Simulation summary

Task: estimate the Stillinger-Weber (force field) result for Cd₄Hg₄SSeTe₆ in Pmm2, no. 25.
Answer: transverse wave speed c_T in a polycrystalline solid 1.619 km/s and Debye temperature from elastic constants 170.4 K

Q: What does MACE-MPA-0 (machine-learned potential) give for Cd2MgZn3O6 in Cm?
A: The transverse wave speed c_T in a polycrystalline solid is 2.358 km/s and the Debye temperature from elastic constants is 330.4 K.

Q: What does MACE-MPA-0 (machine-learned potential) give for Na2Ga2Si3GeO12 in P1?
A: The transverse wave speed c_T in a polycrystalline solid is 3.854 km/s and the Debye temperature from elastic constants is 570.9 K.

Task: estimate the PET-MAD-S 1.6 (machine-learned potential) result for Mg₄Si₃GeN₈ in P1, no. 1.
Answer: transverse wave speed c_T in a polycrystalline solid 5.494 km/s and Debye temperature from elastic constants 818.3 K

Q: What does MACE-MPA-0 (machine-learned potential) give for YScB₄ in Immm, no. 71?
A: The transverse wave speed c_T in a polycrystalline solid is 5.781 km/s and the Debye temperature from elastic constants is 854.5 K.

Task: estimate the SevenNet-0 (machine-learned potential) result for Pb2SnSiO6 in R-3.
Answer: transverse wave speed c_T in a polycrystalline solid 2.512 km/s and Debye temperature from elastic constants 367.3 K

Task: estimate the MACE-MPA-0 (machine-learned potential) result for Ca₆SnGeO₂ in Fm-3m, no. 225.
Answer: transverse wave speed c_T in a polycrystalline solid 3.649 km/s and Debye temperature from elastic constants 424.7 K

Task: estimate the PET-OMat-S (machine-learned potential) result for PdPt₃ in Pm-3m, no. 221.
Answer: transverse wave speed c_T in a polycrystalline solid 1.500 km/s and Debye temperature from elastic constants 203.1 K